First-principles data

Zn3Be3Se5Te (space group P3m1) by TASK → electron effective mass 0.22 m_e
YIrAl (space group P6̄2m, hexagonal) by PET-OMAD-S (machine-learned potential) → elastic tensor component C44 52.54 GPa, Poisson's ratio (Voigt–Reuss–Hill average) 0.375, polycrystalline longitudinal elastic wave velocity vl 4.278 km/s, polycrystalline transverse sound velocity 1.911 km/s, Debye temperature derived from elastic moduli 242.2 K
Be2Ge2PBiAs2 (space group C2) by SCAN+rVV10 → ΔEf -0.1 eV per atom
FrLuO₂ (space group P6₃/mmc, hexagonal) by PET-MAD-S 1.6 (machine-learned potential) (remark: without LO-TO splitting) → top zone-centre optical mode 500 cm^-1